DFT results

Formula & Case & Theory & Remark & Result \\
\hline
fivefold-coordinated site on the α-AlF$_3$ (01-12) surface & ligand transfer F* + Zn(C2H5)2 → C2H5* + ZnF(C2H5), which hands C2H5 to a top Al atom (originally bonded to 5 F), lateral cell area of 1.92 nm² & r2SCAN+rVV10 & - & carbon-aluminum distance in the transition-state geometry, for the bond that forms 2.02 Å; zinc-fluorine distance in the transition-state geometry, for the bond that forms 2.14 Å; r(Zn-C) at the TS, bond broken 2.61 Å; lower limit of the imaginary vibrational frequency at the transition state 49 cm^-1 \\
surface-fluorinated α-Al$_2$O$_3$(0001), 10.2 F nm⁻² & ligand transfer F* + AlCl(CH3)2 → CH3* + AlFCl(CH3), which hands CH3 to a top Al atom (originally bonded to 2 O and 2 F; already with 2 CH3 in place of as many F), lateral cell area of 1.37 nm² & r2SCAN+rVV10 & the starting surface has a lower form & carbon-aluminum distance in the transition-state geometry, for the bond that forms 2.17 Å; aluminum-fluorine distance in the transition-state geometry, for the bond that forms 2.14 Å; r(Al-C) at the TS, bond broken 2.48 Å; lower limit of the imaginary vibrational frequency at the transition state 122 cm^-1 \\